First-principles data

[SevenNet-0 (machine-learned potential)] zirconium titanium molybdenum nitride (Zr4TiMoN6) in P3m1, no. 156: isotropic shear modulus μ (Hill approximation) = 70.70 GPa, polycrystalline Young's modulus (Hill) = 193.2 GPa, elastic stiffness coefficient c11 = 324.3 GPa, elastic stiffness coefficient c12 = 195.6 GPa, elastic stiffness coefficient c13 = 202.2 GPa, elastic stiffness coefficient c33 = 313.3 GPa